Simulation summary

- FeCl<sub>3</sub> (iron trichloride), nanosheet: LDA+U IP 7.7 eV
- B<sub>2</sub>AsSb (No. 156), biaxial ε<sub>∥</sub> = -1.6%, (0001) plane: PET-OMAD-S (machine-learned potential) lowest zone-center optical phonon frequency (negative if imaginary) 94.29 1/cm